Simulation summary

Q: What does HSE06 give for Al4CO4 in Cmc21?
A: The calculated E_g (direct) is 5.31 eV.

Q: What does BEEF-vdW against the same mixture give for hexagonal Tl₄CdPt₃Cs₂ in P6/mmm (compare: mixture)?
A: The BEEF-vdW energy relative to the mixture of competing phases is 9 meV atom⁻¹.

Task: estimate the r²SCAN+rVV10 result for tetragonal Th₄SrN₅ in P4/nmm.
Answer: calculated band gap E_g 0.00 eV

Task: estimate the r²SCAN result for tetragonal AlZn in P4/nmm.
Answer: average volume per atom 15.2 Å³ per atom

Task: estimate the PET-OMat, on slabs that it relaxed and DFT didn't result for orthorhombic Cu₂SO₄ (dicopper sulfate) in Fddd (face: (0 1 0)).
Answer: mean surface energy γ of the equilibrium morphology, with slab geometries optimised by an ML potential alone 0.13 J m-2, area fraction of the dominant facet family in the Wulff shape (slabs relaxed by MLIP only) 54 %, flatness of the Wulff polyhedron from surface slabs optimised solely by an ML potential 1.32, equilibrium morphology elongation from slabs optimized solely with a machine-learned force field 2.31, Wulff shape sphericity from slabs relaxed only with a machine-learned potential 0.77 and {010} area fraction of the Wulff shape (slabs relaxed by MLIP only) 41 %

Q: What does r²SCAN give for antifluorite dicalcium germanide?
A: The total magnetic moment per atom is 0.00 μB per atom.

Q: What does HSE06 give for monoclinic Zn₃AsICl₂ in Pm?
A: The calculated band gap E_g is 2.28 eV.

Q: What does r²SCAN+rVV10 give for a (0 0 1)-oriented surface of monoclinic CuY₂O₂Cl₃ in P2₁/m?
A: The surface energy γ is 0.18 J m-2.